DFT results

Compound  Symmetry  Method  Result
Sr3Ce2ZrP6  C2/m, no. 12  r2SCAN+rVV10  field gradient Vzz (Zr) 0.62 ×10²¹ V/m²; field gradient's asymmetry (Zr) 0.11; quadrupole coupling size (Zr) 2.63 MHz; highest NQR line (Zr) 0.787 MHz
CsSnSbF6  P3, no. 143  r2SCAN meta-GGA  field gradient Vzz (Cs) 3.69 ×10²¹ V/m²; field gradient's asymmetry (Cs) 0.00; quadrupole coupling size (Cs) 0.306 MHz; highest NQR line (Cs) 0.066 MHz; field gradient Vzz (Sn) -25.2 ×10²¹ V/m²; field gradient's asymmetry (Sn) 0.00